Task: estimate the PBEsol result for BaAgBiSe3 (P2_1/m) (remark: doubtful).
Answer: static permittivity 29.3

Task: estimate the r²SCAN result for BaAl2Te4 (I422).
Answer: lowest optical phonon at the zone centre (negative if imaginary) 30.39 cm⁻¹, mean lattice thermal conductivity at 300 K 1.570 W/(m K), lattice thermal conductivity across the c axis at 300 K 0.911 W/(m K), lattice thermal conductivity along the c axis at 300 K 2.888 W/(m K) and mean lattice thermal conductivity at 300 K with a single isotope of each element 1.587 W/(m K)

Task: estimate the HSE06 result for Mg2La2Pd (I4/mmm) (under biaxial strain of +3% in the (001) plane, other dimensions fixed).
Answer: energy relative to the unstrained cell 14.96 meV/atom and mean in-plane stress, positive in tension 2.735 GPa

Q: What does PET-OMAD-S (machine-learned potential) give for Be4SeTe3 (P-4m2) (at p = 4 GPa) (remark: without LO-TO splitting)?
A: The top optical phonon is 594 cm⁻¹.

Task: estimate the r²SCAN result for In2GaNSb2 (P3m1) (-1.5% biaxial strain in the (11-20) plane).
Answer: Drude plasma energy (mean over directions) 1.957 eV, resistivity times mean free path, ρλ (mean over directions) 66.81 10⁻¹⁶ Ω m², energy relative to the unstrained cell 3.703 meV/atom and mean in-plane stress, positive in tension -1.644 GPa

Q: What does PET-OMat-S (machine-learned potential) give for TcPd2PtO6 (Cmmm)?
A: The volume is 11.5 Å³ per atom.

Task: estimate the r²SCAN+D3(BJ) result for Y2SH4 (R-3m).
Answer: energy of formation -1.26 eV per atom

Task: estimate the PBEsol result for Ag3AuO2 (R-3m) (remark: without LO-TO splitting).
Answer: top optical phonon 563 cm⁻¹